## hydroxylated m-HfO$_{2}$($\bar{1}$11) slab with 2.3 singly coordinated and 2.3 bridge-bonded OH groups per nm² of surface, surface Hf atom (bonded to 6 O, and to N of the adsorbate; 1.8 Å below the adsorbate-free surface's top heavy atom) beside the adsorbed product of the step O-Sn(NMe2)3* + H2O → O-Sn(NMe2)2(OH)* + HNMe2 (earlier: Sn(NMe2)4 binds at O-H and loses NMe2 as HNMe2), θ = 0.76 nm⁻²
HSE06 ΔSCF on r2SCAN+rVV10 geometries results
remark: its lab check passed, but had no case like this; its calibration, in a metal, may not carry over; the product may have lower forms; less sure for a transition metal in a compound
Hf 4f7/2 core ionization energy (relative to the vacuum level of the surface with no adsorbate, calibrated using one experimental peak): 21.43 eV